Simulation summary

Crystal & System & Theory & Remark & E_seg vs. slab center (negative favors segregation) [eV per La] \\
\hline
freestanding HfO2 membrane with (101) faces and 6 cation layers, derived from the tetragonal P42/nmc polymorph & indexed to lattice parameters 3.6, 3.6 and 5.2 Å, clean slab, each 45 Å² surface cell containing 1 O vacancy and 2 La on outermost-layer Hf sites & r2SCAN+rVV10 & this method missed its lab check; the doped film is only metastable; includes the doped film's leaving its phase with the dopants in the middle & -0.635 \\